DFT results

Task: estimate the a mean-field microkinetic model on rev-vdW-DF2 (worse than guessing on published processes) result for thermal ALD of Ir on Ir(111) from IrF6, then NH3 (doses: 10 Pa for 2 s then 100 Pa for 10 s, with 5 s purges) (remark: this model missed its lab check; whether it grows is reversed if a metal atom can join or leave the film with one halogen; no growth of Ir; that may be false, as this functional puts deposition too far uphill).
Answer: net Ir deposition per ALD cycle at 100 °C 0.00 atoms/nm², net Ir deposition per ALD cycle at 200 °C 0.00 atoms/nm², net Ir deposition per ALD cycle at 300 °C 0.00 atoms/nm² and net Ir deposition per ALD cycle at 400 °C 0.0093 atoms/nm²